Task: estimate the MACE-MPA-0 (machine-learned potential) result for HgAlNO (space group Pmma, no. 51).
Answer: volume per atom 16 A^3/atom